First-principles data

hydroxylated monoclinic HfO2(-111), with 2.3 terminal OH and 2.3 bridging OH per nm², surface Hf atom (bonded to 6 O, and to F of the adsorbate; 1.6 Å below the adsorbate-free surface's top heavy atom) beside intact adsorbed SiF2, coverage 0.76 per nm²; HSE06 ΔSCF on r2SCAN+rVV10 geometries (remark: its lab check passed, but had no case like this; its calibration, in a metal, may not carry over; less sure for a transition metal in a compound); core-level Hf 4f7/2 binding energy (from the vacuum level of the adsorbate-free surface, calibrated to one measured line) 21.76 eV